DFT results

We ran DFT (LDA) on SbB5N6 [P3m1] and found that its theoretical band gap is 0.0 eV.